{"compound": "dissociation of adsorbed HCOOH into adsorbed HCOO and H on the Ir(211) surface precovered with 1.6 MeCp ligands per nm²", "system": "simulation cell of 1.82 nm² in the surface plane", "method": "RPBE//rev-vdW-DF2", "remark": "any barrier to entering the layer is left out", "energy of the transition state relative to the gas-phase reactant [eV]": -0.15}
{"compound": "reaction Mo(PhMe)2* → Mo(cyclo[C(CH2)CHCHCHCHCH])(PhMe)* + H* on Mo(110) precovered with 9.1 O per nm²", "system": "simulation cell of 1.75 nm² in the surface plane", "method": "rev-vdW-DF2", "remark": "this method missed its lab check on clean surfaces' barriers; the barrier may be too high, as the path starts above the reactants' lowest state; the layer rearranges into a higher form than its reference, and a lower one may exist; any barrier to entering the layer is left out", "energy of the transition state relative to the gas-phase reactant [eV]": -0.49}
{"compound": "reaction Ru(cod)(CO)3* → Ru(cod)(CO)2* + CO* on Ru(0001) precovered with 7.5 O per nm²", "system": "1.59 nm² cell, cod: 1,5-cyclooctadiene", "method": "optB88-vdW//rev-vdW-DF2", "remark": "the same calculation in rev-vdW-DF2 missed its lab check on clean surfaces' barriers; the barrier may be far too high, as the path may not begin at the reactant's lowest pose", "energy of the transition state relative to the gas-phase reactant [eV]": -2.46}